crystal	symmetry	case	method	computed VBM–CBM gap [eV]	experimental value
BiSbTe4	C2/m, No. 12	-	DFT (PBE)	0.00	-
PbSnO2	P4mm, No. 99	sheet, 5 layers	hybrid DFT (HSE06)	0.00	-
barium tritelluride	P-42_1m, No. 113	-	hybrid DFT (HSE06)	1.19	-
ordered NaAgS0.5Te0.5	P4mm, No. 99	-	HSE06@PBE	0.97	-
BNbO4	I4_1/amd, No. 141	-	DFT (PBE)	2.64	-
titanium disulphide	-	sheet	hybrid DFT (HSE06)	1.68	-
Au3Cu	Pm-3m	(111) surface, 4.6 Å film	PBE+D3	0.00	bulk Au3Cu (ordered L1_2, Pm-3m): band gap = 0 eV (metallic, no gap)
2H-carborundum	P6_3mc, No. 186	(11-20) surface plane, 7.7 Å film, hydrogen-capped	DFT (r2SCAN)	3.46	bulk SiC (2H, P63mc): band gap = 3.2 eV